Computed values

Task: estimate the DFT-PBE result for Sc2TiNi9 (space group R-3m).
Answer: E_form -0.4 eV per atom

Task: estimate the DFT-r2SCAN result for Na3LuSb2 (space group Ibam).
Answer: E_form -0.7 eV per atom

Q: What does DFT-r2SCAN give for LaAuSn (space group Pnma)?
A: The E_form is -0.9 eV per atom.

Q: What does DFT-r2SCAN give for Li5Cl2F3 (space group P4/nmm)?
A: The E_form is -2.7 eV per atom.

Task: estimate the DFT-r2SCAN result for KNi3As2 (space group C2/m).
Answer: E_form -0.4 eV per atom

Task: estimate the r2SCAN+rVV10 result for YCmBr6 (space group R3).
Answer: E_form -2.1 eV per atom

Task: estimate the DFT-r2SCAN result for delta-V2O5.
Answer: E_form -2.4 eV per atom
Experiment gives V2O5 (orthorhombic, Pmmn) a formation enthalpy of -1551 kJ/mol (298 K).

Q: What does r2SCAN+rVV10 give for Ga2Al2SeS3 (space group P3m1)?
A: The E_form is -0.9 eV per atom.

Q: What does r2SCAN+U give for K2Ti4F13 (space group I4mm)?
A: The E_form is -3.5 eV per atom.

Task: estimate the r2SCAN+U result for Rb3Li2Mn3O8 (space group C2/m).
Answer: E_form -1.8 eV per atom

Task: estimate the DFT-r2SCAN result for KAgBi2O4 (space group C2/m).
Answer: E_form -1.2 eV per atom

Task: estimate the DFT-r2SCAN result for Li2Hg2O3 (space group Cmcm).
Answer: E_form -1.1 eV per atom

Q: What does HSEsol give for LuAgMg3S5 (space group Cm)?
A: The E_form is -1.5 eV per atom.

Task: estimate the DFT-r2SCAN result for CsPbBiF6 (space group P-1).
Answer: E_form -2.7 eV per atom

Task: estimate the DFT-r2SCAN result for Ba2ThHfO6 (space group C2/m).
Answer: E_form -3.6 eV per atom

Task: estimate the DFT-r2SCAN result for KHg2 (space group P6/mmm).
Answer: E_form -0.3 eV per atom
As measured, KHg2 (Imma) has a formation enthalpy of -20 kcal/mol (298 K).